NpSbTe (No. 129) | r2SCAN+rVV10 | mass density: 9.28 g cm⁻³
neptunium chromium germanide (NpCr2Ge2) (No. 71) | DFT-r2SCAN | mass density: 8.79 g cm⁻³
strontium lanthanum titanium oxide (SrLaTiO4) (No. 39) | r2SCAN+U | mass density: 5.72 g cm⁻³
Pr5Ge3C (No. 193) | DFT-r2SCAN | mass density: 6.57 g cm⁻³
cesium lead oxide (Cs4PbO3) (No. 4) | r2SCAN+rVV10 | mass density: 5.73 g cm⁻³
BiGaSe3 (Ama2) | r2SCAN+rVV10 (remark: elastically unstable) | mass density: 5.92 g cm⁻³
Ag3PO4 (No. 218) | DFT-r2SCAN | mass density: 6.37 g cm⁻³; vs expt.: density 6.4 g/cm³
Ba2Ni(PO4)2 (No. 14) | r2SCAN+U | mass density: 4.59 g cm⁻³
LaAu5Ge2 (Immm) | DFT-r2SCAN | mass density: 13 g cm⁻³
Ra2YCu2CoO7 (No. 47) | r2SCAN+U | mass density: 7.65 g cm⁻³ | E_form (SOC): -2.113 eV/atom
Ti-Cr-Ir-Ga compound TiCrIrGa (No. 216) | DFT-r2SCAN | mass density: 10.6 g cm⁻³
Mg-Rh-Au compound Mg2RhAu (No. 225) | DFT-r2SCAN (remark: elastically unstable) | mass density: 9.15 g cm⁻³